Simulation summary

Compound  Symmetry  System  Theory  Remark  Result  lab value
La2GaSi2  P4/mbm  -  HISS  without LO-TO splitting  highest optical phonon frequency at Γ 405 1/cm  -
Hf2InC  R-3m  -  TM  -  formation energy from the elements -0.8 eV atom⁻¹  -
ZrNb2Al  P4/mmm  -  DFT-r2SCAN  -  theoretical density 6.764 g/cm3; average nearest-neighbor distance ⟨dNN⟩ 2.752 Å; unit-cell edge length a 3.493 Å; lattice parameter c 6.116 Å; avg. NN distance at the Zr site (14 neighbors) 3.169 Å  -
α-PtO2  P63mc  under biaxial strain of -2% in the (0001) plane  rev-vdW-DF2  without LO-TO splitting  highest optical phonon frequency at Γ 596 1/cm  unstrained PtO2 (α, P-3m1): highest zone-centre phonon 560 cm⁻¹ (Eg, highest of Raman-active modes only, Raman scattering)
Cu2Al2Te3S  C2  using the Cu2Ga2Te3S cell parameters  DFT-HSE06  -  calculated Eg 2.1 eV  -
Rb2KIrF6  Fm-3m  -  rev-vdW-DF2  -  calculated direct gap Eg,dir 2.394 eV  -
Sn5C  P3m1  -  DFT-PBEsol  -  density of electronic states g(E) within roughly 0.2 eV on either side of the Fermi level 0.302 states/eV per atom  -
SrH4O2BrCl  Cm  -  DFT-r2SCAN  doubtful  harmonic mean of the directional hole effective masses 1.955 m_e  -
Pt2SSe2Te  P3m1  -  rev-vdW-DF2  -  calculated Eg 0.0 eV  -
hexagonal perovskite Ba5Ta4O15  -  ε = +1.6% along [1-100], all other strain components zero  PET-OMat-S (machine-learned potential)  without LO-TO splitting  highest optical phonon frequency at Γ 823 1/cm  -
Ti4Co2AlGa5  I4mm  -  PET-OMat-S (machine-learned potential)  -  K0 127 GPa  -
CdI2-type SiS2  P-3m1  +2.25% uniaxial strain along [11-20], other dimensions held  r2SCAN+D3(BJ)  -  elastic strain energy 5.669 meV per atom; tension-positive uniaxial stress 4.440 GPa  -
Li2BaSnO4  I-42m  -  DFT-r2SCAN  -  direction-averaged optical dielectric constant 3.455; mean long-wavelength refractive index 1.859; linear birefringence (e-ray index minus o-ray index) 0.037  -
PdPt3Ag  C2/c  -  DFT-r2SCAN  -  avg. NN distance at the Pt site (12 neighbors) 2.798 Å  -
Ge5SnS4Se2  P-3m1  -  DFT-PBEsol  -  formation energy from the elements -0.3 eV atom⁻¹  -
CsLiCdF6  P312  -  PBEsol+D3(BJ)  -  formation energy from the elements -1.9 eV atom⁻¹  -